First-principles data

Task: estimate the r2SCAN on HSE06 geometries result for germanium on the zirconium site neighboring an oxygen vacancy (GeZr–VO) in monoclinic O2Zr (charge -1, spin 1/2, on the O site with 3 Zr at a mean 2.09 Å, about C1 symmetry, nucleus: Zr with 6 O at 2.03 to 2.19 Å, 3.5 Å from the atom with the most spin) (remark: the isotropic part is numerically unsure by about 3 MHz; the isotropic part lacks core polarization; in a test radical the isotropic part was over 25% off the all-electron value).
Answer: isotropic ⁹¹Zr hyperfine coupling a -23.5 MHz